DFT results

r2SCAN predicts that Cu2SnGeAs4 (I-4, No. 82) has a centroid of the occupied Ge 4s PDOS (E_F = 0) of -9.26 eV, a 4p-projected electron count per Ge site in the occupied bands of 2.4, a 4s-projected electron count per As site in the occupied bands of 1.7, a centroid of the occupied As 4s PDOS (E_F = 0) of -10.93 eV, a 4p-projected electron count per As site in the occupied bands of 3.7 and a centroid of the occupied As 4p PDOS (E_F = 0) of -3.06 eV.